DFT results

LDA gives BiSbO3 (Pna21) a hole mass (harmonic mean over directions) of 1.171 m_e.
r2SCAN predicts that MoAl (Fd3̄m, #227) has a density of 6.856 g/cm³, a mean distance to the nearest neighbour of 2.684 Å, a lattice constant a of 6.199 Å and a mean distance from the Mo site to its 8 nearest neighbours of 2.684 Å.
HSE06 gives TiZn₂Ge (P4/mmm, #123) an elastic Debye temperature of 418.9 K.
PBEsol gives HfTi3Si2C6 (P3m1) (-0.75% biaxial strain in the (0001) plane) (remark: without LO-TO splitting) a highest zone-center phonon frequency of 793 cm⁻¹.